When Pt2S3Te in C2/m is calculated with LDA, the theoretical band gap is 0.0 eV.